Calculated properties

Sb-doped Si(001) in H ambient (Δμ_H = −0.35 eV) / VASP (PBE) / surface energy γ: 0.613 J/m^2 / chemical potential Δμ at clearing: -0.947 eV / average surface stress: 0.485 N/m / distance to the nearest phase boundary: 0.23 eV / ΔE (segregation): -1.38 eV
Ge-containing Si(001) at −2% strain in equilibrium with a reservoir of Te at Δμ = −0.56 eV / r2SCAN / surface energy γ: 0.749 J/m^2 / chemical potential Δμ at clearing: -1.19 eV / distance to the nearest phase boundary: 0.63 eV / ΔE (segregation): -0.00833 eV